| Crystal | Case | Functional | Remark | Result |
|---|---|---|---|---|
| 2H-WS2 (P63/mmc) substitutionally doped with tantalum to 5.7×10²⁰ cm⁻³ (3.12% of the tungsten sites) | ordered uncharged dopants in a bulk layered crystal, r2SCAN+rVV10-optimized lattice of the undoped material, spin-orbit effects ignored | HSE06 on r2SCAN+rVV10 geometries | not checked against measurements | Fermi energy below the valence band edge for jellium doping of the pure host to the same hole density 0.395 eV |
| gas-phase ion-pair formation e⁻ + AlCl(NHtBu) → AlCl⁻ + NHtBu⁺ (rearranged) + e⁻ | - | ωB97M-V//ωB97X-D3(BJ) | not checked against measurements | thermodynamic threshold (T = 0 K) 6.94 eV |
| Mg(OH)⁺ + OH dissociation channel of isolated Mg(OH)2⁺ | - | ωB97M-V//ωB97X-D3(BJ) | not checked against measurements | fragmentation energy at 0 K 1.66 eV |
| H3PO4-assisted Si-N hydrolysis step in aqueous etching of SiCN (modeled by the Si(CH3)(OH)2-NHSiH3 cluster) | associative pathway, 3 additional explicit waters, etchant concentration 1 mol/L | PBE0-D3(BJ)/SMD//B3LYP-D4 | this method missed its lab check | ΔG of the reactant complex vs. separated reactants (25 °C) 5.7 kJ/mol; free energy of the Si–O bond-forming transition state TS1 relative to the isolated reactants at 25 °C 44.5 kJ/mol; relative Gibbs energy of the intermediate adduct (25 °C, separated reactants taken as zero) 33.5 kJ/mol; ΔG(separated reactants → TS2) for Si–N bond cleavage with transfer of hydrogen at 25 °C 36.2 kJ/mol; free energy of the product complex with respect to the isolated reactants at 25 °C -25.5 kJ/mol |